- uncovered (110) face of molybdenum, Cl atom (in Cl3MoO; bonded to Mo, and to 3 Mo of the surface) of the adsorbed product of the step MoOCl4 → MoOCl3* + Cl*, surface coverage 0.89 nm⁻²: r2SCAN ΔSCF on r2SCAN+rVV10 geometries (remark: its lab check passed, but had no case like this; the product may have lower forms) binding energy E$_{b}$ of the chlorine 2p3/2 level with respect to the Fermi energy after calibration to one experimental line 199.56 eV
- gaseous Ta(NtBu)(NMe2), name: (tert-butylimido)(dimethylamido)tantalum: binary-encounter-Bethe (BEB) theory on Hartree-Fock orbitals with an ωB97M-V threshold (remark: not checked against measurements; Hartree-Fock's electronic state may differ from DFT's) total electron-impact ionization cross section at 50 eV 24.8 Å², total electron-impact ionization cross section at 70 eV 26.0 Å², total electron-impact ionization cross section at 100 eV 25.1 Å², total electron-impact ionization cross section at 200 eV 19.7 Å², total electron-impact ionization cross section at 500 eV 11.5 Å², total electron-impact ionization cross section at 1000 eV 6.97 Å²
- TiN(001)/m-ZrO$_{2}$(010)/TiN(001) (+5.5 O/nm²), N atom (bonded to 6 Ti at 2.09 to 2.15 Å; 4.3 Å into the electrode from the electrode's outer plane) in a stack: r2SCAN (remark: one small model of the interface) ground-state net Bader charge on the nitrogen atom -1.85 e
- non-crystalline In-Zn oxide of metal composition In:Zn = 1:1, O atom (of those within 4 Å) whose 1s level changes most at an O vacancy (charge 0): LAK with a full core hole on r2SCAN geometries (remark: such values missed their lab check; a learned potential made the glass; some sites may ionize in a larger cell; some sites aren't minima in HSE06; some sites include a lasting rearrangement of the glass) change in centroid energy of an atom's O K-edge absorption on introducing the defect, average of 15 sites -0.06 eV, change in centroid energy of an atom's O K-edge absorption on introducing the defect, lowest of 15 sites -0.25 eV, defect-induced shift of the O K-edge XAS centroid for the same atom (highest of 15 sites) 0.35 eV, site-to-site variation in the centroid shift of the oxygen K-edge absorption spectrum (1σ, 15 sites) 0.18 eV, defect-induced shift of the O K-edge XANES centroid for the same atom (mean of the 5 sites with 2 In + 2 Zn coordination) -0.11 eV, defect-induced shift of the O K-edge XANES centroid for the same atom (mean of the 5 sites with 1 In + 3 Zn coordination) -0.12 eV
- Ta(CH$_{3}$)$_{3}$Cl$_{2}$* dissociation into Ta(CH$_{3}$)$_{2}$Cl$_{2}$* + CH$_{3}$* on the nitrogen-terminated (10$\bar{1}$1) surface of ε-TaN: r2SCAN+rVV10//rev-vdW-DF2 (remark: the same calculation in rev-vdW-DF2 missed its lab check; it probably has a faster way to split; further bonds break past the saddle) reaction barrier measured from the adsorbed reactant 0.03 eV, transition-state energy referenced to the vapour-phase reactant -3.77 eV
- Sn(tBu)(NMe2)3 adsorbed on hydroxylated α-Al2O3(0001), with 15.3 bridging OH per nm², undissociated, 0.73 molecules/nm²: rev-vdW-DF2//r2SCAN+rVV10 (remark: not checked against measurements) adsorption energy (negative if bound) -0.94 eV
- alpha-quartz SiO$_{2}$ (P3$_{2}$21), pair made of aluminum on the silicon site and carbon on the silicon site, charge +1, spin 1, about C1 symmetry, nucleus: O with 1 Si at 1.61 Å and 1 Al at 1.69 Å, 3.37 Å from the atom with the most spin: HSE06 spin-up minus spin-down p occupation in the atom's PAW sphere 0.087 electrons
- aqueous conversion of [VO(C6H7O7)(OH)(H2O)]⁺ (distorted octahedral, singlet, ligand bound by 1 alcohol O and 2 carboxyl O, protonated at carboxyl O ×3) to [VO(C6H6O7)(H2O)2]⁺ (octahedral, singlet, ligand bound by 1 alcohol O and 2 carboxyl O, protonated at carboxyl O ×2), balanced by liquid water; ligand, in any protonation state: citrate: r2SCAN-D4/SMD//B3LYP-D4 with no outer waters (remark: not checked against measurements) standard free energy change ΔG° at 25 °C 5.6 kJ mol⁻¹
- monoclinic HfO2 (P21/c), C on O's site, in its lowest form at each charge: r2SCAN (remark: the supercell may bias an open shell's anisotropy; not checked against measurements) lowest principal value of the defect elastic dipole, q = +1, Fermi energy at the valence-band maximum (expansion positive) 0.0 eV, intermediate principal component of the defect elastic dipole in charge state +1, Fermi energy at the valence-band maximum, positive for a defect that expands the host 3.0 eV, largest elastic dipole eigenvalue at charge +1, Fermi energy at the valence-band maximum (positive if the lattice expands) 9.8 eV
- a-InGaZnO$_{4}$ obtained at a quenching rate of 270 K ps⁻¹, In atom (with a share of the trapped electrons; neighbours O at 2.10, 2.19, 2.19 and 2.20 Å; nearest metal In at 2.80 Å; 3.04 Å from the defect) at interstitial H (charge -1; as a hydroxyl; nearest metals Zn at 2.5 Å, In at 2.7 Å, Ga at 2.9 Å, In at 3.0 Å and In at 3.0 Å): HSE06 ΔSCF on r2SCAN geometries (remark: not checked against measurements; a learned potential made the glass; it may ionize in a larger cell; metals trap two of the electrons, and in HSE06 such forms are almost never as stable as charge +1; without the cell's charged background, about 0.2 eV higher per unit of positive charge) In 3d core-level shift (CLS) from the mean In binding energy in the pristine film -0.85 eV
- gas-phase dissociative electron attachment e⁻ + SiH(NEt2) → Si(NEt2)⁻ + H: CCSD(T)//ωB97X-D3(BJ) (remark: not checked against measurements; a ground state's spin is unsure) thermodynamic threshold energy at 0 K 3.08 eV
- lone Si ad-atom on Cu(111): transition-state theory on RPBE with r2SCAN+rVV10's prefactor (remark: the same calculation in r2SCAN+rVV10 missed its lab check on barriers; only a scale, as the barrier is under 3 kT) k$_{hop}$ per path along the easiest direction (T = 25 °C) 4.2e+11 s⁻¹, k$_{hop}$ per path along the easiest direction (T = 100 °C) 6.4e+11 s⁻¹, k$_{hop}$ per path along the easiest direction (T = 250 °C) 1.1e+12 s⁻¹, k$_{hop}$ per path along the easiest direction (T = 400 °C) 1.4e+12 s⁻¹
- Al(CH$_{3}$)Cl$_{2}$ on Ni(111): rev-vdW-DF2 (remark: a bond is so stretched that an adsorbate may be little more than its pieces; some starts fell apart, so it may be short-lived) smallest bond length between Al of the adsorbate and Ni of the surface 2.31 angstrom, smallest bond length between Cl of the adsorbate and Ni of the surface 2.29 angstrom, internal Al-C bond length of the adsorbate 1.95 angstrom, internal C-H bond length of the adsorbate 1.10 angstrom, internal Al-Cl bond length of the adsorbate 2.26 angstrom
- a single Ru adatom on two layers of pseudomorphic Rh on Ru(0001): RPBE (remark: not checked against measurements; functionals disagree on its spin; the added element's arrangement is assumed) ΔE$_{hop}$, easy direction 0.319 eV
- gaseous cyclo[C(CH3)CH2CH2CH2CH], partial pressure 10 Pa in 100 Pa of N$_{2}$: unimolecular rate theory on PBE0-D3(BJ) (remark: the same calculation in ωB97M-V missed its lab check on main-group rates; faster routes may be missing) log10 k$_{uni}$ (k$_{uni}$ in s⁻¹, summed over all one-step decomposition channels) at 100 °C -20.2, log10 k$_{uni}$ (k$_{uni}$ in s⁻¹, summed over all one-step decomposition channels) at 200 °C -13.2, log10 k$_{uni}$ (k$_{uni}$ in s⁻¹, summed over all one-step decomposition channels) at 300 °C -8.7, log10 k$_{uni}$ (k$_{uni}$ in s⁻¹, summed over all one-step decomposition channels) at 400 °C -5.5, T(k$_{tot}$ = 0.01 s⁻¹) for one-step unimolecular decomposition 555 °C
- CoCp(CO)2 adsorbed on bare monoclinic ZrO2(-111), undissociated, 0.75 molecules/nm²: HSE06-D3//r2SCAN+rVV10 (remark: not checked against measurements) adsorption energy (negative if bound) -1.54 eV